DFT results

## monoclinic lutetium copper oxide (LuCu2O4) (space group C2/c), (111)-oriented surface, O termination above LuO, from the bulk band edges
r2SCAN results
ionization potential (IP): 5.42 eV

## monoclinic TeSe5(100) slab (space group C2), 2 Se termination above TeSe, from the bulk band edges
HSE06 results
ionization potential (IP): 5.42 eV

## Rh2CoSb (space group I4/mmm), (101) surface, ending in half a plane of Sb over Rh
r2SCAN results
vacuum work function: 4.71 eV

## monoclinic Sb2S3(20-1) slab (space group C2/m), Sb termination above Sb and S
r²SCAN+rVV10 results
mean in-plane tensile surface stress: 0.2 N/m

## orthorhombic SrBiO2Br (space group Cmcm), O_Br center
r²SCAN with HSE06 band edges results
acceptor level (-1/0) above Ev: 1.88 eV
acceptor level (-1/0) below Ec: 2.37 eV

## tetragonal SrCu4SbP2(102) slab (space group P4/mmm), Cu termination above P
r2SCAN results
vacuum work function: 4.26 eV

## triclinic K2Mn(SO4)2·2H2O(103) slab (space group P-1), O4H termination above OH, from the bulk band edges
r²SCAN+U results
electron affinity: 1.28 eV

## triclinic C4H14F2N2O10P2U2(10-2) slab (space group P-1), OF termination above 2 H
r²SCAN+rVV10 results
ESS − EV (filled surface states): 0.21 eV
depth of empty surface states below the conduction band minimum: 0.43 eV
mean in-plane tensile surface stress: 0.2 N/m